Task: estimate the DFT (PBEsol) result for hexagonal InPbSi in P6_3/mmc.
Answer: ΔEf 0.34 eV per atom

Task: estimate the DFT (PBE) result for antiperovskite Ti3TlC.
Answer: ΔEf -0.47 eV per atom

Task: estimate the r2SCAN+rVV10 result for monoclinic Ge2SSe in Pm.
Answer: ΔEf -0.27 eV per atom

Task: estimate the rev-vdW-DF2 result for monoclinic Ge2OF2 in C2/m.
Answer: ΔEf -1.85 eV per atom

Q: What does PBE+U give for cryolite-type Na3GdBr6?
A: The ΔEf is -2.01 eV per atom.

Q: What does DFT (PBE) give for tetragonal TaZrC2 in P4/mmm?
A: The ΔEf is -0.79 eV per atom.

Q: What does revTPSS give for cubic Na3SbSe4 in I-43m (remark: doubtful: it includes the strain energy of another functional's geometry)?
A: The ΔEf is -0.80 eV per atom.

Q: What does DFT (PBEsol) give for FeMnO2 in C2/m (remark: doubtful)?
A: The ΔEf is -1.07 eV per atom.

Task: estimate the DFT (PBE) result for L12 Fe3Ga.
Answer: ΔEf -0.13 eV per atom

Q: What does rSCAN give for orthorhombic KBiRu2O6 in Imm2 (remark: doubtful: it includes the strain energy of another functional's geometry)?
A: The ΔEf is -1.28 eV per atom.

Task: estimate the BLYP result for rhombohedral ScInBi2O6 in R3 (remark: doubtful: it includes the strain energy of another functional's geometry).
Answer: ΔEf -1.88 eV per atom

Q: What does RPBE give for CaN2 in I4/mmm?
A: The ΔEf is -0.54 eV per atom.

Q: What does SevenNet-0 (machine-learned potential) give for hexagonal MoNbS2Se2 in P-6m2 (remark: doubtful: it includes the strain energy of another functional's geometry)?
A: The ΔEf is -0.87 eV per atom.

Task: estimate the PBEsol+D3(BJ) result for tetragonal LiCuF2 in P4/mmm (remark: doubtful: it relaxed to a cell whose proportions differ from the given one's by over 8%).
Answer: ΔEf -1.73 eV per atom

Q: What does r2SCAN meta-GGA give for hexagonal VMnFe4 in P-6m2 (remark: doubtful: it includes the strain energy of another functional's geometry)?
A: The ΔEf is 0.09 eV per atom.

Q: What does PET-MAD-S 1.6+D3(BJ) (machine-learned potential) give for rhombohedral BiSb3SeTe5 in R3m?
A: The ΔEf is -0.20 eV per atom.